Calculated properties

When cubic Tl2AgGaF6 (Fm-3m, #225) is calculated with DFT (r2SCAN), the mean electron mass is 0.61 electron masses.